Simulation summary

Vacancy-mediated migration of Os in RuAl (ruthenium monoaluminide) (Pm-3m, cubic) (substituting for Al, as a complex with a vacant Al site) was studied in RPBE on r2SCAN geometries (remark: the same calculation in r2SCAN missed its lab check; an upper bound; a lower path may be missing; the vacancy wasn't relaxed in its final electronic state), where its activation energy for diffusion with a frozen-in vacancy concentration equals 3.41 eV.